At the constrained RPA (on r2SCAN's bands without spin) level, YCu3(OH)6Cl3 (space group P-3m1) shows a ratio of the intersite electron-transfer energy cost to the hopping-induced orbital broadening of 3.17, a U/W for the frontier d manifold in the constrained random-phase approximation of 3.71 and an on-site Coulomb repulsion U in the frontier d bands from constrained RPA of 3.5 eV. At the constrained RPA (on PBEsol's bands without spin) level, kapellasite (Cu3ZnO6H6Cl2) shows a ratio of the intersite electron-transfer energy cost to the hopping-induced orbital broadening of 4.24, a U/W for the frontier d manifold in the constrained random-phase approximation of 3.85 and an on-site Coulomb repulsion U in the frontier d bands from constrained RPA of 3.1 eV. According to constrained RPA (on PBEsol's bands without spin), KCu2H3O10Se2 (space group C2/m) has a ratio of the intersite electron-transfer energy cost to the hopping-induced orbital broadening of 5.18, a U/W for the frontier d manifold in the constrained random-phase approximation of 5.50 and an on-site Coulomb repulsion U in the frontier d bands from constrained RPA of 2.7 eV.